Computed values

Q: What does SCAN give for tetragonal Li2MnSnSe4 (I-4) (biaxially strained by +3% in the (001) plane, cell otherwise fixed)?
A: The total magnetic moment per atom is 0.0 μB/atom.

Measurements on unstrained SrRuO3 (GdFeO3-type orthorhombic perovskite, Pnma) find a saturation moment per atom of 0.32 μB (approximate).
Task: estimate the WC result for SrRuO3 (I4/mcm) (+1% biaxial strain in the (110) plane).
Answer: total magnetic moment per atom 0.3 μB/atom

Task: estimate the DFT-PBEsol result for CrCoN<sub>2</sub> (P6<sub>3</sub>mc) (keeping the CoMoN<sub>2</sub> lattice).
Answer: total magnetic moment per atom 0.2 μB/atom

Q: What does SCAN give for L10 PtCr (P4/mmm)?
A: The total magnetic moment per atom is 0.0 μB/atom.

Q: What does HSE06+D3(BJ) give for TiPtS3Se (P3m1)?
A: The total magnetic moment per atom is 0.0 μB/atom.

Q: What does PBEsol+SOC give for MoRu2Co (P4/mmm) (on the lattice of TaRu2Co)?
A: The total magnetic moment per atom is 0.0 μB/atom.

Task: estimate the r²SCAN+rVV10 result for FeMnLa<sub>2</sub>O<sub>6</sub> (R-3).
Answer: total magnetic moment per atom 0.7 μB/atom

When Fe0.6Rh0.4 (alloy) is measured, the saturation moment per atom is 2.26 μB (0 K).
Q: What does SOGGA give for Fe<sub>3</sub>Rh<sub>2</sub> (I4/mmm)?
A: The total magnetic moment per atom is 2.1 μB/atom.

Task: estimate the LDA (VWN) result for VS<sub>2</sub> (R-3m).
Answer: total magnetic moment per atom 0.0 μB/atom

Q: What does AM05 give for PtMn<sub>3</sub>N antiperovskite (remark: not the ground state)?
A: The total magnetic moment per atom is 1.9 μB/atom.

Task: estimate the DFT-r2SCAN result for Rh<sub>2</sub>CoTi<sub>3</sub> (P4/mmm) (remark: doubtful: the run may have ended in a false, metastable or unconverged electronic or spin state).
Answer: total magnetic moment per atom 0.2 μB/atom

Task: estimate the PBEsol+SOC result for CuPdRb<sub>2</sub>F<sub>6</sub> (Fm-3m).
Answer: total magnetic moment per atom 0.0 μB/atom